Formula & Symmetry & System & Functional & Remark & Result \\
\hline
1T-CrTe2 & - & Se substitutional on Te, 1 out of 18 & LDA & - & density of states within about 0.4 eV of the Fermi level 0.498 states/eV per atom; spin polarisation near the Fermi level 44.64 %; net spin moment of the cell 21.84 μB; largest spin moment on one atom 3.055 μB \\
Mo6PtAl & Pm-3 & - & PBE & - & density of states within about 0.4 eV of the Fermi level 0.701 states/eV per atom \\
CSi5 & P-6m2 & neutral C vacancy, 36-atom cell & r2SCAN & doubtful: a label or description may not fit the structure that was computed & density of states within about 0.4 eV of the Fermi level 0.199 states/eV per atom \\
PtPd2NiSi4 & P4mm & Sb substituting for Si (next to 4 Ni, 1 Pd, 1 Pt and 4 Si), under -2.4% of biaxial strain in the (001) plane, 25% Sb & PBEsol & - & density of states within about 0.4 eV of the Fermi level 0.395 states/eV per atom \\